{"compound": "Mo2Te8VW", "space_group": "P1", "method": "DFT (PBEsol)", "density of states within about 0.4 eV of the Fermi level [states/eV per atom]": 0.440, "largest spin moment on one atom [μB]": 0.000}